First-principles data

Task: estimate the r2SCAN+rVV10 result for iPrOH adsorbed on α-quartz SiO2(0001) with 9.7 geminal silanols per nm² (coverage 0.70 per nm², intact) (remark: this method missed its lab check).
Answer: ΔE_ads (negative means binding) -0.75 eV

Q: What does RPBE-D3//r2SCAN+rVV10 give for SiHCl3(ads) on bare α-phase Al2O3(0001) (coverage 0.73 per nm², intact) (remark: not checked against measurements; at best metastable, as a reacted form is lower in r2SCAN+rVV10; a bond of the surface opens)?
A: The ΔE_ads (negative means binding) is -1.25 eV.

Q: What does r2SCAN+rVV10 give for InCl3/Si(100)-(2×1)-Cl (one Cl bonded to each dimer atom) (coverage 0.85 per nm², intact) (remark: not checked against measurements; counts from the monomer, though the vapour can be largely dimers)?
A: The ΔE_ads (negative means binding) is -0.52 eV.

Task: estimate the rev-vdW-DF2//r2SCAN+rVV10 result for MoO2Cl2 adsorbate on chlorinated P2_1/c HfO2(-111), 2.3 terminal and 6.9 bridging Cl nm⁻² (coverage 0.76 per nm², intact) (remark: not checked against measurements).
Answer: ΔE_ads (negative means binding) -0.38 eV